Relaxed structures from a DFT study of interstitial Ag near the interface of amorphous HfO2 on amorphous InGaZn4O7

They can include metastable forms and reference structures, such as a clean host or a free molecule. Learned potentials proposed many of the starting structures, and made any amorphous part.

A periodic cell (AgGa22Hf80In22O314Zn88, charge +5), relaxed in HSE06:
527
Lattice="11 11 0 -11 11 0 0 0 26.5684" pbc="T T T"
O -6.615 8.629 0.254
O 3.074 6.556 0.604
O -0.018 7.12 0.588
O 2.818 17.494 0.693
O 0.129 18.445 0.666
In 1.485 2.571 0.82
Zn 5.397 12.761 0.771
O -4.22 8.925 0.918
O -1.277 9.5 0.952
Zn 0.172 10.768 1.017
In 1.112 13.673 0.971
Zn -3.692 7.028 1.102
O 9.627 9.629 1.06
O 2.038 10.02 1.098
Zn 0.084 21.874 1.055
Zn 3.193 8.483 1.192
O -4.94 5.466 1.253
O -9.15 10.048 1.282
O 1.452 4.537 1.419
Zn -5.171 12.807 1.449
Zn -1.45 16.246 1.412
Zn -8.288 8.371 1.469
In 7.767 10.495 1.471
O -5.812 10.977 1.547
O -4.829 16.59 1.488
In -3.049 10.466 1.641
O 0.605 15.677 1.585
O 5.307 11.088 1.905
Zn 4.376 17.103 1.927
O -0.169 1.635 2.038
Zn 4.273 5.887 2.005
Zn -7.691 11.061 2.103
Zn 3.261 11.152 2.129
O -0.24 12.48 2.107
Ag 6.738 7.346 2.249
Zn -0.882 7.852 2.211
O 2.536 12.966 2.343
Zn -0.839 19.124 2.26
O -3.307 12.39 2.415
O -8.394 12.863 2.445
O 5.415 13.937 2.379
O 4.784 7.838 2.496
Zn -5.516 9.082 2.479
O -5.732 14.314 2.531
O -2.345 17.766 2.482
Zn -4.18 4.29 2.608
O -2.23 3.955 2.714
O -2.147 15.019 2.749
O -2.612 7.139 2.767
Zn -4.17 15.304 2.842
Ga -1.712 2.244 2.919
O -6.866 7.795 2.898
O 7.888 12.028 2.864
Ga -1.794 13.216 2.917
O 7.176 9.114 3.147
Zn 1.412 5.144 3.2
Zn 1.422 16.201 3.218
Zn 5.233 9.528 3.36
Zn 6.014 12.315 3.411
O 3.411 16.367 3.514
O -3.988 9.863 3.578
In 3.697 14.258 3.634
Zn 0.998 1.812 3.702
O 3.396 5.469 3.675
O 0.035 6.399 3.699
Zn 0.943 12.81 3.785
In -7.309 14.163 3.777
O 0.034 17.423 3.832
O -0.747 9.087 3.937
O -7.072 10.585 3.984
O 3.775 10.557 3.996
O -0.769 20.1 4.015
In -2.061 5.604 4.124
In -1.976 16.669 4.338
O 1.705 3.516 4.422
Zn -5.255 11.144 4.392
O 1.686 14.506 4.384
O -4.07 4.855 4.518
O 2.194 8.197 4.54
Zn -2.828 8.621 4.482
O -0.946 1.851 4.605
O -1.074 12.815 4.598
Ga 3.548 17.999 4.629
O 2.136 19.341 4.562
O -3.913 15.841 4.701
Ga 0.367 7.85 4.786
Zn 8.281 8.864 4.804
Zn -0.871 10.848 4.795
Zn 10.205 10.921 4.774
O 4.998 13.166 4.906
Ga 0.393 18.886 4.869
Ga 3.415 6.778 5.01
O -5.987 13.065 5.029
O 1.203 11.221 5.082
O -9.732 11.272 5.093
Ga 2.629 9.906 5.212
Ga -8.277 9.999 5.172
O 5.019 7.369 5.645
Zn -4.642 14.317 5.599
Zn 6.357 14.395 5.595
O -2.769 7.106 5.67
O -6.001 7.374 5.683
O -2.746 18.165 5.704
Zn 0.945 4.607 5.903
O -1.042 4.885 5.865
Zn 1.03 15.639 5.906
O -0.989 15.887 6.001
Zn -4.542 6.137 6.054
O -2.17 10.31 6.11
O 8.834 10.322 6.057
O 2.378 17.063 6.147
Zn -1.46 2.988 6.193
Zn -1.433 13.979 6.243
Zn -4.537 17.122 6.202
O 2.334 5.96 6.343
O 5.971 10.711 6.29
O -5.045 10.804 6.38
Ga 1.17 1.328 6.646
O 0.08 7.87 6.594
Zn 4.683 12.148 6.561
Ga 1.183 12.28 6.654
O 7.726 13.342 6.678
O 0.066 18.893 6.657
Zn -5.729 8.919 6.84
Zn 5.271 8.928 6.846
Zn -6.346 12.28 6.771
O -3.253 13.36 6.775
O 3.202 9.364 6.894
O -7.762 9.456 6.894
Ga -3.364 11.434 6.947
Ga 7.572 11.434 6.884
O 0.51 13.947 6.926
O -5.684 15.491 6.93
O 5.343 15.539 6.905
O 0.47 2.976 6.964
In -1.586 6.508 7.336
O 2.88 12.001 7.277
Zn -0.846 9.518 7.386
O -8.167 12.082 7.382
In -1.564 17.545 7.428
Zn -0.798 20.555 7.434
Zn 3.672 16.323 7.46
Zn 3.666 5.196 7.642
Zn 1.974 18.678 7.589
O -0.002 0.334 7.662
Zn 1.89 7.608 7.705
O 0.025 11.293 7.679
O -3.373 5.467 8.018
O -3.415 16.515 8.005
O -4.765 8.291 8.421
O 6.231 8.255 8.416
O 5.212 12.973 8.365
Ga -8.345 10.444 8.494
Ga 2.663 10.419 8.471
O -5.798 13.008 8.513
In -4.46 14.65 8.492
In 6.498 14.659 8.477
O -0.288 5.59 8.722
O -1.674 8.352 8.743
O 7.659 11.202 8.692
Zn 0.654 14.867 8.735
O -1.674 19.37 8.749
Zn 0.617 3.875 8.761
O 3.414 6.845 8.82
O -3.354 11.213 8.75
O -0.305 16.553 8.771
O 3.424 17.876 8.767
O 1.364 20.148 8.831
O 1.379 9.125 8.867
O 2.613 15.137 8.881
O 2.577 4.118 8.997
Zn 3.348 13.338 9.132
Zn -7.704 13.325 9.243
Ga 0.216 0.918 9.415
Ga 0.238 11.911 9.418
Zn 5.732 11.511 9.524
In -4.248 6.467 9.612
O -6.839 10.221 9.635
O 4.176 10.211 9.604
Zn -5.278 11.504 9.613
Zn -6.451 8.277 9.682
Zn 4.542 8.27 9.69
O 2.053 11.803 9.732
In -4.267 17.464 9.661
O -0.361 2.578 9.815
In -3.346 9.329 9.836
In 7.651 9.336 9.826
O -8.984 11.789 9.804
O -0.319 13.581 9.809
O 5.347 15.915 10.044
O -5.669 15.911 10.068
In -0.162 8.936 10.282
O 10.068 10.886 10.348
In -0.131 19.942 10.306
O -0.915 10.898 10.366
Zn -2.742 12.336 10.428
Zn 8.259 12.339 10.4
O -3.647 14.113 10.427
O 7.344 14.105 10.405
In 3.294 16.521 10.418
In 3.28 5.537 10.503
Ga -0.709 5.926 10.46
Ga -0.699 16.912 10.501
O -2.549 6.096 10.872
O -4.773 8.016 10.927
O 6.208 8.036 10.935
O -2.55 17.09 10.885
O 4.056 13.122 10.996
O 0.514 7.153 11.051
O -4.103 11.005 11.1
O 6.883 11.018 11.05
O -6.952 13.099 11.072
O 0.514 18.152 11.072
Zn -5.443 14.34 11.398
Zn 5.562 14.344 11.386
O -2.042 8.88 11.498
In 3.358 11.032 11.514
O -2.045 19.881 11.49
Zn -2.543 4.248 11.61
O -7.257 7.299 11.569
O 3.728 7.321 11.6
In -7.67 11.006 11.556
Zn -2.537 15.246 11.635
O -0.515 4.558 11.698
O -0.515 15.549 11.735
Zn -0.233 2.615 11.771
Zn -0.222 13.609 11.767
O -9.425 9.894 11.964
O 1.598 9.94 11.953
Zn 2.017 8.071 12.101
Zn 2.041 19.029 12.112
O 2.418 4.704 12.212
Zn -1.552 10.638 12.244
Zn 9.448 10.637 12.237
O 2.438 15.704 12.158
O -1.911 12.608 12.293
O 9.086 12.6 12.284
Zn -8.243 13.699 12.446
Zn 2.771 13.701 12.414
Zn -2.721 7.379 12.517
Zn -2.71 18.396 12.531
Ga -5.824 7.993 12.573
Ga 5.163 8.011 12.6
O -6.266 9.786 12.617
O 4.741 9.815 12.619
Zn 6.419 10.815 12.918
O 1.03 1.881 12.996
Zn -4.6 10.799 12.95
O 1.04 12.893 12.999
Zn 0.595 5.466 13.069
Zn 0.623 16.45 13.082
O -5.844 14.987 13.217
O 5.167 14.993 13.205
O -4.481 7.004 13.414
O 6.526 6.997 13.399
O 3.747 12.015 13.424
O -2.779 4.104 13.542
O -7.271 11.963 13.479
O -2.78 15.1 13.562
O 1.438 7.164 13.709
Zn -9.938 10.88 13.718
Zn 1.062 10.899 13.7
O 1.47 18.138 13.727
Zn 3.511 4.974 13.849
O -4.434 12.611 13.817
O 6.58 12.616 13.804
Zn 3.512 15.987 13.812
O -1.451 6.675 13.869
O -0.788 9.992 13.886
Ga -2.711 13.274 13.861
Ga 8.301 13.279 13.859
Zn -4.47 16.074 13.947
O -1.44 17.674 13.875
O -0.777 20.975 13.871
Zn -4.465 5.076 13.957
O 7.192 9.559 14.24
Zn -0.252 8.132 14.273
O -3.838 9.571 14.286
Zn -0.218 19.119 14.28
O 2.954 3.158 14.482
O 2.962 14.179 14.466
O -0.039 4.303 14.642
O -6.496 8.136 14.649
O 4.498 8.119 14.61
Zn -6.918 10.257 14.595
Zn 4.074 10.296 14.56
Hf -6.175 13.196 14.712
Hf 4.84 13.227 14.691
O -0.027 15.301 14.66
O -8.79 9.731 14.928
O 2.217 9.758 14.907
Hf 1.107 2.684 15.013
Hf 1.134 13.693 15.022
O -1.678 12.53 15.183
O 9.359 12.543 15.172
Hf -1.697 5.272 15.339
Hf 8.752 10.305 15.347
Hf -1.692 16.271 15.339
Hf 2.562 7.724 15.373
Hf -2.264 10.324 15.365
Hf 2.581 18.705 15.414
O 3.05 5.759 15.545
Hf -4.494 7.823 15.504
Hf 6.522 7.817 15.473
O 3.079 16.746 15.536
O -3.716 5.887 15.608
O -10.017 11.846 15.621
O 0.967 11.855 15.622
O -3.711 16.877 15.598
O -6.22 11.657 16.034
O 4.78 11.66 15.992
O 0.62 7.976 16.104
O -2.541 8.346 16.111
O -5.898 14.761 16.07
O 5.101 14.762 16.069
O 0.64 18.92 16.121
O -2.533 19.335 16.097
O -2.766 3.765 16.233
O -2.77 14.767 16.242
O 7.552 11.464 16.499
O -0.776 10.02 16.64
O -3.451 11.459 16.556
O -0.746 20.983 16.602
O 1.801 3.294 16.846
O 5.852 9.085 16.92
Hf -9.682 10.259 16.869
Hf 1.299 10.257 16.859
O 1.842 14.279 16.858
O -5.592 6.545 17.023
O 5.415 6.538 16.986
O -5.155 9.081 16.979
O -1.152 6.027 17.137
Hf 3.369 4.594 17.199
O -8.098 8.708 17.209
O 2.884 8.707 17.172
Hf 8.777 13.047 17.185
Hf -2.227 13.056 17.196
Hf 3.399 15.592 17.196
O -1.173 17.018 17.152
Hf -4.406 15.677 17.331
Hf -4.383 4.702 17.365
Hf -0.934 8.045 17.415
Hf -0.915 19.037 17.416
Hf 5.868 11.034 17.617
Hf -5.141 11.026 17.666
O -0.752 3.482 18.112
Hf 4.483 7.895 18.125
O -9.032 11.649 18.108
O 1.939 11.649 18.115
O -0.707 14.488 18.059
Hf -6.505 7.896 18.187
O -0.814 0.997 18.27
O -0.84 12.027 18.333
O -3.744 13.812 18.294
O 7.269 13.819 18.292
O 3.006 6.19 18.396
O 3.044 17.189 18.419
Hf 0.92 2.252 18.524
Hf 0.931 13.266 18.545
O -6.083 15.237 18.527
O 4.919 15.216 18.538
O 0.32 9.341 18.633
O 0.311 20.358 18.64
O -3.295 5.771 18.75
O -3.289 16.794 18.772
O -2.228 8.629 18.939
O 4.757 9.829 18.911
O -2.248 19.616 18.909
O -6.263 9.846 18.991
O -3.5 11.201 19.016
O 7.529 11.233 18.956
O 2.36 3.754 19.221
Hf -1.429 5.084 19.196
O 5.049 12.445 19.172
O -5.877 12.452 19.225
O 2.353 14.741 19.247
Hf -1.376 16.054 19.186
O 0.346 6.802 19.414
O 0.379 17.806 19.396
Hf -1.62 10.57 19.566
Hf 9.396 10.567 19.566
O 5.602 7.323 19.767
O -5.319 7.437 19.854
Hf 1.883 5.608 20.125
Hf -6.782 14.185 20.106
Hf 4.217 14.171 20.11
Hf 1.91 16.627 20.145
Hf -3.332 18.463 20.115
Hf -3.782 12.931 20.238
Hf 7.246 12.96 20.203
Hf -3.299 7.682 20.328
Hf 1.048 8.651 20.346
O -2.335 14.585 20.346
O -2.363 3.647 20.439
Hf 1.074 19.721 20.356
O 0.64 1.947 20.526
Hf 4.358 10.91 20.5
O 2.414 10.196 20.562
Hf -6.631 10.949 20.577
O 0.659 12.963 20.59
O 2.741 7.496 20.716
O -8.577 10.248 20.678
O 2.769 18.549 20.732
O -0.047 4.625 20.768
O -2.02 12.082 20.836
O 9.01 12.133 20.784
O -0.031 15.616 20.769
O -1.988 6.381 20.947
O -1.941 17.336 20.917
O 5.976 14.37 21.049
O -0.093 10.263 21.062
O -5.053 14.335 21.121
O -0.097 21.293 21.064
O -7.654 12.633 21.186
O 3.608 15.901 21.193
O 3.584 4.904 21.252
O -2.595 9.495 21.337
O 8.476 9.528 21.322
O 6.201 11.491 21.298
O 3.363 12.564 21.334
O -4.809 11.498 21.442
Hf -0.958 2.719 21.571
Hf 4.718 7.333 21.616
Hf -1.037 13.691 21.595
Hf -6.257 7.465 21.666
O 4.827 9.372 21.747
Hf 1.549 11.552 21.799
Hf -9.418 11.697 21.88
O 6.824 7.88 21.983
O -6.264 9.471 21.979
O -0.009 7.937 22.11
O 0.013 18.895 22.062
O -4.254 7.993 22.206
O 1.422 5.862 22.364
Hf 6.785 9.983 22.432
O 1.501 16.835 22.378
Hf -0.682 16.854 22.439
Hf -0.74 5.865 22.463
O -5.305 5.873 22.629
O 5.826 5.851 22.619
O 7.952 13.482 22.705
O -2.995 13.556 22.738
Hf -4.354 10.07 22.756
Hf 6.72 15.113 22.829
O 1.671 3.121 22.895
Hf -1.074 9.831 22.892
O -0.204 12.099 22.923
Hf -0.994 20.799 22.919
O -0.187 1.115 22.984
Hf -4.433 15 22.959
O -9.631 9.747 23.115
O 1.634 9.687 23.096
O -0.717 3.926 23.243
Hf 2.902 4.537 23.159
Hf 3.347 15.917 23.217
O -0.453 14.874 23.259
O -2.711 5.522 23.424
O 3.651 7.29 23.353
O -2.653 16.434 23.413
O 3.633 18.203 23.37
Hf 1.617 18.69 23.432
Hf 1.617 7.665 23.464
O 4.894 14.527 23.492
O 8.295 10.771 23.644
O -2.658 10.894 23.613
O -6.372 14.443 23.608
O 2.395 14.277 23.734
O -8.582 11.907 23.813
O 2.172 11.951 23.82
O -2.075 19.103 23.82
O -2.131 8.287 23.851
Hf -3.858 18.062 23.89
O 5.738 11.689 24.001
Hf -3.88 7.099 24.137
O 6.04 8.871 24.124
O -5.188 11.634 24.279
Hf 4.005 12.891 24.329
Hf 0.554 13.373 24.423
Hf 0.502 2.472 24.502
O 0.025 6.739 24.531
O -4.927 8.905 24.544
Hf 7.807 12.542 24.529
O 0.128 17.799 24.53
Hf -3.165 12.51 24.718
O 2.536 5.665 24.837
O -0.196 9.723 24.868
Hf -6.912 12.856 24.864
Zn -1.903 15.229 24.935
O 2.523 16.741 24.93
Zn -1.866 4.168 24.973
O -3.863 14.511 24.956
O 7.168 14.584 24.955
O -0.287 20.663 24.961
Hf -9.181 10.448 25.11
Hf 1.879 10.376 25.147
O -1.478 2.108 25.177
O 5.754 6.095 25.224
O -5.434 6.163 25.226
O -1.396 13.282 25.249
O 2.277 19.474 25.203
O 2.232 8.357 25.3
Hf 4.039 7.114 25.386
O 2.399 2.935 25.504
Hf 5.636 10.205 25.55
Hf -7.109 7.216 25.556
O 3.78 11.113 25.571
Hf -1.126 8.097 25.691
O 0.008 4.142 25.766
O -7.292 11.037 25.797
O 0.897 14.781 25.845
Hf -1.201 19.093 25.772
O -2.787 6.962 25.93
O 4.489 13.821 26.047
O 0.804 0.97 26.073
Hf -5.411 10.177 26.113
O 0.949 12.01 26.115
Zn 5.766 15.402 26.09
O 7.735 7.838 26.206
Zn -5.092 15.407 26.225
O -1.335 16.615 26.155
O 7.413 9.236 26.311
Hf 0.964 16.776 26.284
Hf 1.139 5.699 26.358
O 4.651 8.698 26.432
O -3.665 11.388 26.368
O 6.927 11.703 26.385
O -5.932 13.658 26.413
